Sc at the Σ17 (410) symmetric tilt grain boundary ([001] tilt axis) in fcc Cu, substituting on the most compressed Cu site, one solute atom per 0.79 nm² | r2SCAN (remark: this method missed its lab check) | segregation energy from a substitutional site in bulk Cu (negative if bound): 0.74 eV
amorphous gallium-zinc oxide (5:1 Ga:Zn), O atom (bonded to 3 Ga at 1.87 to 1.94 Å), defect-free, quenched sample 4 | LAK on r2SCAN geometries (remark: such values missed their lab check; a learned potential made the glass) | quadrupole coupling C_Q of ¹⁷O: 4.94 MHz
gas-phase proton-transfer reaction SnH(CH$_3$)$_3$ + H$_2$ → SnH$_2$(CH$_3$)$_2$ + CH$_4$ | transition-state theory with Eckart tunneling on PW6B95-D3(BJ)//ωB97X-D3(BJ) (remark: the same calculation in ωB97M-V missed its lab check on rates) | log10 of the rate constant in cm³ molecule⁻¹ s⁻¹ (100 °C, high-pressure limit): -47.6 | log10 of the rate constant in cm³ molecule⁻¹ s⁻¹ (200 °C, high-pressure limit): -40.9 | log10 of the rate constant in cm³ molecule⁻¹ s⁻¹ (300 °C, high-pressure limit): -36.0 | log10 of the rate constant in cm³ molecule⁻¹ s⁻¹ (400 °C, high-pressure limit): -32.4
diamond cubic Si in Fd-3m, Au on Si's site next to interstitial Fe, charge 0, spin 3/2, about Cs symmetry | HSE06 | net spin on all the Au atoms: -0.04 electrons | net spin on all the Fe atoms: 2.92 electrons | net spin on all the Si atoms: 0.12 electrons